DFT results

Compound & Symmetry & Method & net magnetic moment μ [μB/atom] \\
\hline
Ca$_{3}$Ti$_{8}$S$_{16}$ & C2/m, #12 & DFT-r2SCAN & 0.22 \\
Gd$_{2}$PtAl$_{4}$Ge$_{2}$ & I4/mmm, #139 & DFT-r2SCAN & 0.00 \\
Ti3Pd5 & Cmmm & DFT-r2SCAN & 0.00 \\
NpV2O6 & C2/m & r2SCAN+U & 0.56 \\
Ba$_{8}$ZnN$_{2}$ & C2/m, #12 & r2SCAN+rVV10 & 0.00 \\
Li$_{3}$Co$_{4}$O$_{8}$ & R-3m, #166 & r2SCAN+U & 0.00 \\
Ba$_{3}$Eu$_{2}$Si$_{2}$N$_{6}$ & C2/c, #15 & DFT-r2SCAN & 1.08 \\
Na$_{5}$MnO$_{4}$ & Pmn2$_{1}$, #31 & r2SCAN+U & 0.00 \\
La2Fe12Si7 & P-6 & DFT-r2SCAN & 1.28 \\
(CH$_{3}$NH$_{3}$)$_{2}$NaRuBr$_{6}$ & C2/m, #12 & r2SCAN+rVV10 & 0.04 \\
GdZnGa & P63/mmc & DFT-r2SCAN & 2.48 \\
GdRuRhGe2 & I-4m2 & DFT-r2SCAN & 1.45 \\
TlVSbI$_{6}$ & P312, #149 & r2SCAN+U+rVV10 & 0.00 \\
MnAm(SeO$_{3}$)$_{2}$Cl & P-1, #2 & r2SCAN+U & 1.00 \\
Rh2HfAl & Fm-3m & DFT-r2SCAN & 0.07 \\
TiVMn2As4 & P2/m & DFT-r2SCAN & 1.20 \\